* C₁₀H₆S₂ [P-1, no. 2]: LDA calculated bandgap energy 2.32 eV
* SC16 GaAs [Pa-3], +0.8% biaxial strain in the (001) plane: r²SCAN+D3(BJ)-ATM calculated bandgap energy 0.00 eV; vs experimental value: unstrained GaAs (ZnS type, F-43m): band gap 1.35 eV (298 K)
* Fe₇Pd₉ intermetallic [I4/mmm, no. 139]: HISS (remark: not the ground state) calculated bandgap energy 0.00 eV
* Ti₅Al intermetallic [Cmmm, no. 65], (001) in-plane biaxial strain of -1.6%: r2SCAN calculated bandgap energy 0.00 eV
* lead titanium tin oxide (PbTi₂SnO₆) [Fm-3m, no. 225]: HSE06 calculated bandgap energy 2.26 eV
* Sn₄SSe₆Te [P3m1, no. 156]: LDA calculated bandgap energy 0.00 eV
* Cu2HgSnSeS2Te [Cm]: PBEsol calculated bandgap energy 0.00 eV
* Ga₄PAsSb₂ [I-42m, no. 121], constrained to the In₄PAsSb₂ lattice: LDA calculated bandgap energy 0.00 eV